Simulation summary

Task: estimate the r2SCAN result for a neutral Cu-on-Al antisite (Cu_Al) in delafossite CuAlO2 (R-3m, no. 166) (+0.8% biaxial (0001) strain, 28-atom supercell, elemental reference states) (remark: doubtful: it includes the strain energy of another functional's geometry).
Answer: defect formation energy 6.54 eV

Q: What does LDA give for neutral B in an interstitial position (B_i) in CoNi3Si8 (Pmmm, no. 47) (24-atom simulation cell, with respect to the elemental phases)?
A: The defect formation energy is 3.82 eV.

Task: estimate the r2SCAN result for a neutral Zr vacancy in HfZrC2 (R-3m) (28-atom cell, from the pure elements).
Answer: defect formation energy 9.60 eV

Task: estimate the MACE-MPA-0 (machine-learned potential) result for a neutral Bi vacancy in Pt3Bi2S2 (I213) (28-atom cell, from the pure elements).
Answer: defect formation energy 1.24 eV

Task: estimate the PET-OMat-S (machine-learned potential) result for a neutral Ar interstitial in Ge (Ia-3) (32-atom cell, from the pure elements).
Answer: defect formation energy 3.48 eV

Q: What does PET-OMAD-S (machine-learned potential) give for a neutral vacant Cu site (Vac_Cu) in RbCu4S3 (P4/mmm, no. 123) (32-atom simulation cell, with respect to the elemental phases)?
A: The defect formation energy is 0.27 eV.

Task: estimate the PBE+D3(BJ) result for a neutral vacant Mo site (Va_Mo) in VMoS2Se2 (P3m1, no. 156) (24-atom simulation cell, with respect to the elemental phases).
Answer: defect formation energy 5.77 eV

Task: estimate the PBE result for neutral B in an interstitial position (B_i) in Ti3O (P-31c, no. 163) (supercell size: 48 atoms, chemical potential limit: Ti-rich).
Answer: defect formation energy -0.55 eV

Q: What does SevenNet-0 (machine-learned potential) give for a neutral Al-on-Y antisite (Al_Y) in YAl2Ge2 (P-3m1, no. 164) (30-atom simulation cell, with respect to the elemental phases)?
A: The defect formation energy is 2.65 eV.

Q: What does RPBE give for neutral N in an interstitial position (N_i) in ThCr2Si2-type YIr2Si2 (25-atom simulation cell, with respect to the elemental phases) (remark: doubtful: it includes the strain energy of another functional's geometry)?
A: The defect formation energy is 0.49 eV.

Task: estimate the r2SCAN result for a neutral vacant B site (Vac_B) in tetragonal Fe2B (I4/mcm, no. 140) (supercell size: 24 atoms, chemical potential limit: B-rich).
Answer: defect formation energy 1.69 eV

Task: estimate the PET-OMat-S (machine-learned potential) result for a neutral Cu-on-Cr antisite (Cu_Cr) in CuCrS2 (R3m, no. 160) (28-atom simulation cell, with respect to the elemental phases).
Answer: defect formation energy 1.53 eV

Task: estimate the MACE-MPA-0 (machine-learned potential) result for neutral O in an interstitial position (O_i) in ordered In0.5Ga0.5S (R3m, no. 160) (28-atom simulation cell, with respect to the elemental phases) (remark: doubtful: it includes the strain energy of another functional's geometry).
Answer: defect formation energy -0.57 eV

Q: What does PBEsol give for a neutral Ga-on-Ag antisite (Ga_Ag) in alpha-AgGaO2 (R-3m, no. 166) (28-atom simulation cell, with respect to the elemental phases)?
A: The defect formation energy is -0.49 eV.

Task: estimate the PET-MAD-S 1.6 (machine-learned potential) result for a neutral vacant Ta site (Vac_Ta) in TaWAl6 (P4/mmm, no. 123) (32-atom simulation cell, with respect to the elemental phases).
Answer: defect formation energy 2.46 eV

Q: What does r2SCAN give for a neutral vacant Ti site (Vac_Ti) (site 1 of 3) in Ba2SrTi3O9 (P4mm, no. 99) (30-atom simulation cell, with respect to the elemental phases) (remark: doubtful: it includes the strain energy of another functional's geometry)?
A: The defect formation energy is 15.81 eV.

Task: estimate the r2SCAN+D3(BJ)-ATM result for a neutral vacant Cl site (Vac_Cl) in cubic antiperovskite Na3OCl (40-atom simulation cell, with respect to the elemental phases).
Answer: defect formation energy 5.14 eV

Q: What does SevenNet-0+D3(BJ) (machine-learned potential) give for a neutral vacant Ta site (Vac_Ta) in Ba3SrTa2O9 (P-3m1, no. 164) (30-atom simulation cell, with respect to the elemental phases)?
A: The defect formation energy is 16.75 eV.

Q: What does LDA give for a neutral Si-on-Co antisite (Si_Co) in CoNiSi4 (R-3m, no. 166) (24-atom simulation cell, with respect to the elemental phases) (remark: doubtful: it includes the strain energy of another functional's geometry)?
A: The defect formation energy is 3.51 eV.

Task: estimate the r2SCAN result for a neutral O vacancy (site 2 of 3) in SnSi3O8 (Immm) (48-atom cell, from the pure elements).
Answer: defect formation energy 6.76 eV

Q: What does r2SCAN+SOC give for a neutral vacant Al site (Vac_Al) (12-fold site) in IrCuAl2 (Cmme, no. 67) (32-atom simulation cell, with respect to the elemental phases) (remark: doubtful: it includes the strain energy of another functional's geometry)?
A: The defect formation energy is 2.29 eV.

Q: What does PBEsol give for a neutral Si-on-C antisite (Si_C) (site 1 of 3) in SiC (C2, no. 5) (supercell size: 30 atoms, chemical potential limit: C-rich)?
A: The defect formation energy is 2.63 eV.

Task: estimate the rSCAN result for a neutral vacant Si site (Vac_Si) (site 1 of 2) in ordered Ge0.25Si0.75O2 (Cmmm, no. 65) (24-atom simulation cell, with respect to the elemental phases) (remark: doubtful: it includes the strain energy of another functional's geometry).
Answer: defect formation energy 14.89 eV

Task: estimate the PBEsol result for a neutral vacant Te site (Vac_Te) (site 5 of 6) in a sheet of BiSb3Te6 (20-atom simulation cell, with respect to the elemental phases).
Answer: defect formation energy 1.19 eV